Simulation summary

Cu1 K2 Sb1 Se4 (space group C222, no. 21) was studied in r²SCAN+rVV10, where its formation energy per atom equals -0.69 eV per atom.
Within DFT-r2SCAN, Fe6 Pt6 Sc1 (space group C2/m, no. 12) is found to have a formation energy per atom of -0.40 eV per atom.